DFT results

When Bi2Ti (Fddd) is calculated with r2SCAN+D3(BJ)-ATM, the density of states within about 0.4 eV of the Fermi energy is 0.513 states/eV per atom.
When a neutral chlorine-site vacancy in AuRb2Cl (R-3m) (28-atom supercell, elemental reference states) is calculated with optB86b-vdW (remark: doubtful: it includes the strain energy of another functional's geometry), the energy of formation is 4.4 eV.
We ran HSE12s on gold incorporated on the rhodium sublattice in RhMoNbTa (F-43m) (on 1 of 8 sublattice sites) and found that its density of states within about 0.4 eV of the Fermi energy is 0.701 states/eV per atom.
We ran DFT-PBEsol on a (001) thin film of Ni2Co6Fe (approximately 10 Å thick, indexed in the ordered unit cell, with Pd on the outermost Co sites) and found that its electron work function is 5.0 eV.